Computed values

With r2SCAN+rVV10, we obtain for Mg5SiSb2 (R-3m) a formation enthalpy of -0.4 eV per atom. With r2SCAN+rVV10, we obtain for Rb2Cd3SnBi4 (P-4m2) a magnetic moment per atom of 0.0 μB/atom. With r²SCAN, we obtain for Ca1 Pt1 (P6₃/mmc) a magnetic moment per atom of 0.0 μB/atom. Calculations on LaZn3Al (I-4m2) with r²SCAN yield a formation enthalpy of -0.4 eV per atom. Calculations on kesterite-type Cu₂ZnSnS₄ with HSE yield a computed direct gap E_g^dir of 1.31 eV and a computed E_g (with SOC) of 1.31 eV. Calculations on Ca1 Mg1 N4 Si2 (I-4) with r²SCAN yield a formation enthalpy of -1.3 eV per atom. With anisotropic Eliashberg theory in r2SCAN, we obtain for La3Pt4Zn4 (Immm) a T_c (anisotropic Eliashberg, r2SCAN) of 0.5 K. Calculations on K7 Li8 Sb3 (P-3m1) with r²SCAN yield a magnetic moment per atom of 0.0 μB/atom. With r²SCAN, we obtain for B2 Co2 Sm1 (I4/mmm) a ρ_calc of 7.84 g/cm3, a decomposition energy ΔE_d (compound minus competing phases) of -51 meV per atom and a N(E_F) of 0.33 per eV per atom. With r2SCAN+rVV10, we obtain for Ba4 Cd1 Pb6 (P-6m2) a ρ_calc of 7.57 g/cm3, a decomposition energy ΔE_d (compound minus competing phases) of 57 meV per atom, a cohesion energy of 3.22 eV per atom and a N(E_F) of 0.45 per eV per atom. Calculations on K2S2 (P-62m) with r2SCAN+rVV10 with independent particles and HSE06's gap, where absorption reaches 1 per μm (remark: by direct transitions alone, 1.55 eV above the indirect gap) yield a photon energy at α = 1 × 10⁴ cm⁻¹ of 4.12 eV. Calculations on TiO3H2 (Cmm2) with the learned potential PET-MAD, at its own relaxed structure and not DFT's yield a MLIP-optimized volume of 10.69 Å3/atom, a ΔE_f (MLIP-only relaxation) of -2.059 eV per atom and a MLIP E_hull (MLIP-relaxed structure) of 134 meV per atom. With PBEsol, quasi-harmonic to first order, we obtain for Ge1 In4 La3 (I4/mcm) a linear thermal expansivity α averaged from 300 K to 1000 K using the PBEsol functional of 13.8 ppm/K, a direction-averaged linear CTE at room temperature from PBEsol of 13.4 ppm/K, an average Grüneisen parameter at room temperature (PBEsol) of 1.58 and a PBEsol thermal pressure coefficient at room temperature of 2.38 MPa/K. Calculations on Tc (P-3m1) with DFT-LDA yield a magnetic moment per atom of 0.0 μB/atom. With r²SCAN, we obtain for anti-K2NiF4-type Ca₄Bi₂O an ε_∞ of 8.69, a frequency of the softest optical mode at the Brillouin-zone center of 54 cm-1, a highest phonon frequency at Γ with the non-analytical term correction of 364 cm-1 and a mean infrared-active phonon frequency of 62 cm-1. Calculations on As1 Cs2 P1 Zn2 (P-6m2) with r2SCAN+rVV10 with independent particles and HSE06's gap yield an IPA optical dielectric constant of 7.50, a spread in the absorption edge across light polarizations of 0.86 eV, a theoretical maximum solar cell efficiency for a film 500 nm thick of 21.0 % and an α at λ = 589 nm of 10.18 per μm.